TM predicts that YIn3Sc4Te4 in #107 (remark: doubtful: the cell and its end members may not have kept one structure) has an energy of mixing from YScTe and InScTe in the P4/nmm structure of 55.70 meV/atom.
DFT-LDA gives YInSc2Te2 in #99 (remark: doubtful: it includes the strain energy of another functional's geometry) an energy of mixing from YScTe and InScTe in the P4/nmm structure of 49.80 meV/atom.